Zr3InC2 MAX phase; DFT-r2SCAN; bulk modulus 147 GPa
K3Rh9In3Sn8 in P-6m2; r2SCAN+rVV10; bulk modulus 40 GPa